{"formula": "Br8 Mg3 Nd2 O2", "sg": "P-3m1, trigonal", "case": "temperature: 300", "xc": "r²SCAN+rVV10", "largest principal value of the r2SCAN BTE lattice thermal conductivity tensor at room temperature [W m-1 K-1]": 6.20, "Tr(κL)/3 of the isotopically pure material at room temperature (BTE, r2SCAN functional) [W m-1 K-1]": 4.35, "4-phonon to total scattering rate ratio for heat-carrying modes (phonon BTE, r2SCAN, 300 K) [%]": 8, "r2SCAN BTE mean free path Λ50 at 50% thermal conductivity accumulation at room temperature [nm]": 22.0}
{"formula": "B1 Ti2", "sg": "Cmcm, orthorhombic", "xc": "r2SCAN", "largest atom-resolved magnetic moment [μB]": 0.55, "saturation magnetic polarisation Js [T]": 0.00, "Fermi-level spin polarization magnitude [%]": 0.0, "energetic preference for ferromagnetism over the lowest-lying alternative ordering [meV per magnetic atom]": -10}